crystal & theory & remark & specific heat capacity in the harmonic approximation at 100 K [J/(g K)] & specific heat capacity in the harmonic approximation at 150 K [J/(g K)] & specific heat capacity in the harmonic approximation at 200 K [J/(g K)] & specific heat capacity in the harmonic approximation at 250 K [J/(g K)] & specific heat capacity in the harmonic approximation at room temperature [J/(g K)] & specific heat capacity in the harmonic approximation at 400 K [J/(g K)] \\
\hline
glassy Hf$_{0.6}$Y$_{0.34}$Nb$_{0.06}$O$_{1.86}$ & r2SCAN+rVV10 & a learned potential made the glass & 0.136 & 0.202 & 0.254 & 0.292 & 0.319 & 0.353 \\